First-principles data

We ran PET-OMat-S (machine-learned potential) on NbV3Ni2 (Fmm2, No. 42) and found that its shear modulus (VRH average) is 61.79 GPa, its E_VRH is 166.7 GPa, its Voigt-Reuss-Hill Poisson ratio ν_VRH is 0.349, its isotropic aggregate V_P is 6.019 km s⁻¹, its aggregate shear-wave velocity V_S is 2.897 km s⁻¹ and its Debye temperature from elastic constants is 405.7 K.